{"compound": "TaSiP", "system": "(100) slab, approximately 8 Å thick, indexed in the ordered unit cell, with V on the outermost Ta sites", "method": "DFT-PBEsol", "work function [eV]": 4.99}
{"compound": "LaHfNbN3", "space_group": "P21/m", "system": "(100) surface, 11.1 Å film", "method": "DFT-PBEsol", "work function [eV]": 3.03}
{"compound": "Sc6PtSe2", "space_group": "P-62m", "system": "(10-10) surface, 6.5 Å film", "method": "r2SCAN+SOC", "work function [eV]": 3.22}
{"compound": "MoSi2 (molybdenum disilicide)", "system": "(101) slab, ~12 Å thick", "method": "DFT-r2SCAN", "work function [eV]": 5.07}
{"compound": "Ca2Cu2Ga", "space_group": "C2/c", "system": "(100) face, 13.7-Å-thick slab", "method": "DFT-PBEsol", "work function [eV]": 2.64}
{"compound": "In3Te", "space_group": "R-3m", "system": "(11-20) face, 8.2-Å-thick slab", "method": "DFT (LDA)", "work function [eV]": 4.23}
{"compound": "BaPdTe", "space_group": "I4_1md", "system": "(100) face, 9.2-Å-thick slab", "method": "DFT-PBEsol", "work function [eV]": 2.81}
{"compound": "ZrNbSe4", "space_group": "P2/m", "system": "2D sheet, 2 ML", "method": "HSE06+D3(BJ)", "remark": "doubtful", "work function [eV]": 5.16}